Calculations on CsThAu4 (space group R3m, No. 160) with r²SCAN yield a density of 10.40 g/cm³, an energy above competing phases of 55 meV/atom, a cohesive energy of 3.92 eV/atom and a states at Fermi level of 0.56 per eV per atom.